DFT results

[r2SCAN with semicore states] amorphous indium-zinc oxide (1:2 In:Zn), O atom (bonded to 1 In and 3 Zn at 1.97 to 2.15 Å), defect-free, melt-quenched sample 5 (remark: such values missed their lab check; a learned potential made the glass): ¹⁷O quadrupole coupling constant (C_Q) = 2.04 MHz
[rev-vdW-DF2] dissociation of adsorbed N2H4 into 2 adsorbed NH2 on Ru(0001) with 2.0 preadsorbed CH2CHCHCH2 per nm², 1.02 nm² of surface per periodic cell: N–N separation in the transition state of the bond undergoing scission = 1.80 angstrom, magnitude of the imaginary vibrational wavenumber at the saddle point, slab kept rigid = 449 1/cm, net Bader charge of the adsorbate at the transition state = -0.12 e, ZPE correction to E_a,fwd = -0.09 eV
[TASK on r2SCAN+rVV10 geometries] 2H-MoSe2 (P63/mmc) with P on 1.56% of the Se sites (5.0×10²⁰ cm⁻³), bulk layered crystal, periodic array of neutral dopants, at the undoped r2SCAN+rVV10 lattice, no spin-orbit coupling (remark: not checked against measurements): CB edge exchange splitting (minority spin minus majority spin) = 0.002 eV
[PBE0-D3(BJ)/SMD//B3LYP-D4 with 12 explicit outer waters] uptake of one C6H6O3 by aqueous [MoO3(OH)]⁻ to form [MoO3(C6H5O3)(H2O)]⁻, ligand, in any protonation state: maltolate (remark: not checked against measurements, and ωB97M-V/SMD's mean absolute error on binding constants is 2.5 log units): logarithm of the equilibrium constant (log_10 K) at 25 °C = 0.6
[HISS] 4H-SiC (space group P63mc, hexagonal), Sc dopant on a Si site neighboring a vanadium dopant on a Si site, Si_k–Si_k site pair, M(q = -1) = 1 μ_B, M(q = -2) = 2 μ_B (remark: the pair isn't bound at some charges; this method missed its lab check): (-/2-) CTL above the VBM = 2.74 eV, (-/2-) CTL below the CBM = 0.94 eV
[HSE06 ΔSCF on r2SCAN+rVV10 geometries] hydroxylated α-cristobalite SiO2(101) (single silanols, 4.9 OH/nm²), C atom (in C10H26MoN3O; bonded to 3 H and N; one of 2 alike) of the adsorbed product of the step O-Mo(NtBu)2(NMe2)* + H2O → O-Mo(NtBu)(NHtBu)(NMe2)(OH)* (earlier: Mo(NtBu)2(NMe2)2 binds at O-H and loses NMe2 as HNMe2), surface coverage 0.61 nm⁻² (remark: its lab check passed, but had no case like this; the product may have lower forms): binding energy E_b of the carbon 1s level with respect to the vacuum level of the surface without adsorbates (calibrated to one measured line) = 291.19 eV
[DD-PBE0 on HSE06 geometries] corundum (Al2O3), point defect Pt_i, charge +1, spin 1/2, about C1 symmetry, nucleus: O with 3 Al at 1.84 to 2.06 Å and 1 Pt at 2.05 Å, 2.05 Å from the atom with the most spin: Fermi contact hyperfine coupling a_iso of ¹⁷O = -43.2 MHz, anisotropic part b of the ¹⁷O hyperfine interaction (A∥ = a_iso + 2b) = -16.3 MHz, C_Q(¹⁷O) = -3.21 MHz, ∫(ρ↑ − ρ↓) dV over the atom's Voronoi cell = 0.090 electrons
[optB86b-vdW on r2SCAN geometries] Ru2Al3 (space group I4/mmm), Ga migration by the vacancy mechanism, on Al's site, paired with a vacancy of Al (remark: not checked against measurements; an upper bound; activation energies built on it missed their lab check): barrier to migration parallel to the (001) plane = 0.83 eV, upper bound on the migration barrier for three-dimensional diffusion = 3.23 eV, peak energy of the highest impurity–vacancy exchange step, measured from the most strongly bound impurity–vacancy pair = 0.59 eV
[r2SCAN with half a core hole] amorphous-phase In2O3, O atom (of a hydroxyl; neighbours In at 2.23 Å (which has 5 O), In at 2.31 Å (5 O), In at 2.38 Å (5 O); H at 0.980 Å; 0.98 Å from the defect) at interstitial H (charge +1; as a hydroxyl; nearest metals In at 2.6 Å, In at 2.7 Å, In at 2.8 Å, In at 2.9 Å and In at 2.9 Å), spectrum broadened by 1 eV, photon energies calibrated using the experimental ZnO peak (remark: such values missed their lab check; a learned potential made the glass): rising-edge energy at 0.25 Mb in the O K-edge absorption spectrum = 533.13 eV, absorption-weighted mean photon energy ⟨E⟩ at the O K edge from 528 to 548 eV = 539.78 eV, photon energy of the 1st of 2 absorption maxima at the oxygen K edge = 535.3 eV, position of the 2nd of 2 oxygen K-edge absorption peaks = 540.2 eV
[r2SCAN] amorphous indium-zinc oxide (2:1 In:Zn), O atom (bonded to 3 In and 1 Zn; 3.07 Å from the defect) at an O vacancy (charge +2; the missing O was bonded to 3 In; nearest metals In at 2.1 Å, In at 2.5 Å, In at 2.8 Å, Zn at 3.0 Å and Zn at 3.3 Å) (remark: not checked against measurements; a learned potential made the glass; includes a lasting rearrangement of the glass; without the cell's charged background, about 0.2 eV higher per unit of positive charge; with the core hole its sign may differ): initial-state O 1s core-level binding energy shift relative to the O average in the defect-free film = -0.05 eV, initial-state oxygen 1s core-electron binding energy minus that of the same atom without the defect = 0.23 eV
[r2SCAN] GaSb (space group F-43m), Cd on Ga's site at the Sb core of the 90° Shockley partial, Burgers vector 1/6⟨112⟩, line along ⟨110⟩, glide plane (111), core structure: glide set, with the double-period reconstruction, one defect per 17.3 Å of line: nearest-neighbor distance of Cd at the dislocation core, charge state -1 = 2.79 angstrom, Löwdin charge on Cd at the dislocation core in charge state -1 = 1.17 e, distance from the dislocation core center to the most stable site, q = -1 = 4.5 angstrom, excess Voronoi volume of its most stable site in the clean dislocation core, for charge state -1 = 6.3 %
[rev-vdW-DF2] reaction Al(iPr-amd)Cl* → Al(iPr-amd)* + Cl* on Al-terminated NiAl(100), iPr-amd: N,N'-diisopropylacetamidinate (remark: this method missed its lab check): E_a from the adsorbed reactant = 0.71 eV
[LDA] Mn solute at the bcc Mo Σ13 (431)[-111] STGB, occupying Mo lattice sites, 3.95 solutes per nm² (remark: the functionals differ on the solute's moment): Mn dopant magnetic moment = 0.86 Bohr magnetons
[r2SCAN on HSE06 geometries] HfZrO4 (space group Pc, monoclinic), (Mg_Hf–Si_Hf) defect complex, polar orthorhombic phase, Hf and Zr in alternate (001) planes, charge -1, spin 1/2, about C1 symmetry, nucleus: Zr with 7 O at 2.10 to 2.22 Å, 2.15 Å from the atom with the most spin (remark: this charge is never the stable one; the sign means little, as η is near 1): C_Q(⁹¹Zr) = -17.6 MHz
[ωB97M-V//ωB97X-D3(BJ)] gaseous Hf(allyl)(NMe2)3, name: (allyl)tris(dimethylamido)hafnium: E(cation, optimized) − E(cation, neutral geometry) = -0.62 eV
[harmonic transition-state theory on rev-vdW-DF2] Al(CH3O)I* dissociation to Al(CH3O)* + I* on the (110) face of Al-terminated D0₂₃ (ZrAl3-type) ZrAl3 (remark: this method missed its lab check on barriers): log10 k_fwd (s⁻¹) at 200 °C = 7.8, log10 k_fwd (s⁻¹) at 300 °C = 8.6, log10 k_fwd (s⁻¹) at 400 °C = 9.2, log10 of the reverse reaction rate per site in s⁻¹ at unit coverages and 300 °C = 11.6
[PBEsol] aminated m-HfO2(001) (bridging NH2: 3.8 nm⁻², bridging OH: 3.8 nm⁻²), band of the Hf-O stretch of O bonded to Hf and Mo (mixed with the skeletal bend at Mo bonded to Cl, N and four O; the lower in wavenumber of 2 such; one mode per cell) at the reacting site after the step N-H* + MoO2Cl2 → N-MoO2Cl* + HCl, cell covering 1.1 square nanometres (remark: not checked against measurements; the product may have lower forms; less sure, as it couples to atoms that were held): I_IR per cell (E ⊥ surface) = 1.7 km/mol
[HSE06 on r2SCAN geometries] amorphous In-Zn oxide (In:Zn = 1:5), In atom (bonded to 5 O; 3.99 Å from the defect) at interstitial H (charge -1; as H on metal; nearest metals Zn at 1.7 Å, Zn at 1.7 Å, Zn at 2.6 Å, In at 2.6 Å and In at 3.3 Å) (remark: such values missed their lab check, which had only other elements; a learned potential made the glass; usually not the lowest form at this charge): C_Q(¹¹⁵In) = 191 MHz
[HSE06] AlN, (Ca_Al–H_i) defect complex, μ_tot(q = -1) = 1 μB, μ_tot(q = -2) = 0 μB (remark: one charge is never the lowest (negative U); the pair isn't bound at some charges; such energies were too low in their lab check): vertical optical emission energy, conduction band to defect, charge -1 before capture = 1.41 eV, vertical photoionisation energy for electron release from charge state -2 = 3.90 eV, vertical emission energy for radiative hole capture at charge state -2 = 1.69 eV, vertical photoionisation energy for hole release from charge state -1 = 4.18 eV
[HSE06] Pt on Si's site with added H near the SiO2/Si(001) interface, model 3, distance from interface 1 into the Si: 3.4 Å (remark: one site in one model; not checked against measurements): dissociation energy for release of a free H atom, defect charge q = +1 in both initial and final states = 2.64 eV, dissociation energy for release of a free H atom, defect charge q = -1 in both initial and final states = 2.58 eV, dissociation energy for release of a free H atom, defect charge q = -2 in both initial and final states = 2.55 eV, binding energy relative to an isolated H atom with the Fermi level at the Si valence band maximum (positive = bound) = 2.44 eV, energy required to remove H as a free atom with E_F at the center of the Si bandgap = 2.30 eV, binding energy relative to an isolated H atom with the Fermi level at the Si conduction band minimum (positive = bound) = 2.58 eV
[B2GP-PLYP-D3(BJ)//ωB97X-D3(BJ)] gas-phase dissociation Ni(vtms)(CO)3 → Ni(vtms)(CO)2 + CO, vtms: vinyltrimethylsilane (remark: not checked against measurements): bond dissociation energy at 0 K = 1.26 eV
[r2SCAN+rVV10 on rev-vdW-DF2 geometries] pristine Ir(111), ordered monolayer of the carboxylic acid C12H25NO2 (R-COOH → RCOO* + ½ H2, R = 11-aminoundecyl) (remark: this kind of calculation missed its lab check): grafting density giving the lowest per-molecule energy (of 3.93, 4.49 and 5.24) = 4.49 molecules/nm²
[r2SCAN molecular dynamics] (2×1)-reconstructed silicon (100) surface with one chlorine atom bonded to each dimer atom, one impact of a neutral 25 eV Ne atom, normal incidence, impact parameter 1.91 Å to Si (1.2 Å below the top) and 0.14 Å to another Si (2.5 Å below the top), slab at 0 K (remark: not checked against measurements; the slab is thin for this impact; one trajectory, not a mean): E_kin(reflected Ne) = 0.19 eV, percentage of initial kinetic energy retained by the reflected neon = 0.8 %, angle between the outgoing direction of the reflected Ne and the surface normal = 9 degrees, deflection angle of the reflected Ne from its incoming direction = 171 degrees
[HSE06 on r2SCAN geometries] 3C-SiC (F-43m) with S on 1.56% of the Si sites (7.6×10²⁰ cm⁻³), periodic array of neutral dopants, at the undoped r2SCAN lattice, site symmetry -43m, no spin-orbit coupling (remark: not checked against measurements; another form is close in energy, and other methods may prefer it): band velocity at the Fermi surface normalized to the undoped band's (corrected for the dopant array's band folding) = 0.97, spectral weight of the unfolded band at the Fermi surface = 88 %, site-projected band weight on S (Fermi surface) = 8.6 %, replaced-atom character of the undoped band at the Fermi surface = 1.1 %